formula	space group	functional	remark	result
CsRbMoS4	P2_1/m, monoclinic	r2SCAN+rVV10	-	computed direct band gap 2.01 eV
BiTiSe2	C2/c, monoclinic	r2SCAN	metallic, and in good metals electrons carry most of the heat	Pugh ratio (K/G) 3.22; v_l 3.42 km/s; transverse speed of sound 1.60 km/s; average acoustic velocity 1.80 km/s; Debye characteristic temperature 184 K; minimum lattice thermal conductivity κ_min 0.43 W/(m·K)
Sr2AgSb2	C2/m, monoclinic	r2SCAN+rVV10	-	density of states at the Fermi level 0.042 per eV per atom
Y2Pd3Si2	C2/m, monoclinic	r2SCAN	-	unscreened Drude plasma frequency ħω_p 3.56 eV; minimum unscreened ħω_p over polarizations 2.20 eV; energy of the lowest plasmon mode 16.18 eV; total solar absorptance of an opaque surface 46 %; fraction of daylight transmitted by a 10-nm-thick film 30 %; spectral width of the hyperbolic regime 0.00 eV